crystal  symmetry  system  functional  remark  result
PrAg3Sb2  P-3m1  -  GGA-PBEsol  -  mean atomic volume 22.1 Å³/atom
trigonal CsGeBiI6  P-31c, No. 163  -  HSE  -  mean atomic volume 51.9 Å³/atom
hexagonal BaNi2Si  P6_3/mmc, No. 194  -  r²SCAN  without LO-TO splitting  highest-frequency Γ mode without LO–TO splitting 357 cm-1
tetragonal Ca2Ni4AgP3  P-4m2, No. 115  -  GGA-PBEsol  -  formation energy -0.69 eV/atom
UOS  P4/nmm  -  GGA-PBEsol  -  Voigt–Reuss–Hill shear modulus 60.46 GPa; aggregate Young's modulus Y (VRH) 158.7 GPa; C11 231.9 GPa; C12 101.1 GPa; C13 103.5 GPa; C33 194.0 GPa
monoclinic ordered Ba0.2Sr0.8O  C2/m, No. 12  -  GGA-PBEsol  -  theoretical band-gap energy 2.83 eV
TiHfN2  R-3m  -  LAK  -  density of states within about 0.2 eV of the Fermi energy 0.390 states/eV per atom; average Fermi velocity 6.434 10⁵ m/s
trigonal CoPdAu2In  P3m1, No. 156  under uniaxial strain of +2% in the [0001] direction  HISS  -  mean atomic volume 18.5 Å³/atom
Co7Au2  P-31m  -  HSE12s  -  theoretical band-gap energy 0.00 eV
tetragonal SrZrO3  I4/mcm  -  TASK  -  theoretical min. direct gap 4.987 eV
cubic Y3TiN  Pm-3m, No. 221  -  N12-SX  -  theoretical band-gap energy 0.00 eV
hexagonal ScHfNi4Al2  P-6m2, No. 187  -  r²SCAN  -  formation energy -0.62 eV/atom